SrCuSeF [P4/nmm, no. 129], +1.5% (001) biaxial strain, out-of-plane dimension fixed
functional: HLE17
median of the optical transition energies: 6.261 eV

YbZnSbF [P4/nmm], on the lattice of EuZnSbF
functional: DFT-r2SCAN
remark: 4f levels left out
median of the optical transition energies: 3.747 eV

RbNiO6I [P312, no. 149], external pressure of 1.5 GPa
functional: DFT-r2SCAN
median of the optical transition energies: 4.289 eV

Cd5S4Se [I4/m], -1% uniaxial strain along [001]
functional: mBJ
median of the optical transition energies: 5.556 eV

perovskite yttrium scandate
functional: DFT-r2SCAN
median of the optical transition energies: 8.865 eV

Li2AgF3 [P-3m1], at 3 GPa
functional: DFT (LDA)
median of the optical transition energies: 8.377 eV

Ca4HfPtO8 [P2/m, no. 10]
functional: DFT-PBEsol
median of the optical transition energies: 7.491 eV

SrPbHf2O6 [Imm2], -0.75% biaxial strain in the (100) plane
functional: DFT-PBEsol
median of the optical transition energies: 6.832 eV
elastic strain energy: 1.817 meV atom⁻¹
mean in-plane stress (negative in compression): -2.650 GPa

HfGeO4 (hafnium germanate) [I41/a, no. 88], +1.2% equibiaxial strain in (110)
functional: DFT-PBEsol
median of the optical transition energies: 9.091 eV
elastic strain energy: 3.022 meV atom⁻¹
mean in-plane stress (negative in compression): 4.249 GPa

B20 iron monosilicide
functional: mBJ
median of the optical transition energies: 2.120 eV

Rb2GeBr3Cl2I [Cm, no. 8], Cm chemical order, 50% hetero-pairs
functional: DFT-PBEsol
median of the optical transition energies: 6.738 eV
relative energy taking the Cm atomic ordering with 60% unlike-species pairs as zero: 0.446 meV atom⁻¹

rock salt magnesium telluride, uniaxial [001] strain of +1%
functional: TPSS
median of the optical transition energies: 4.384 eV
elastic strain energy: 0.674 meV atom⁻¹
tension-positive uniaxial stress: 0.807 GPa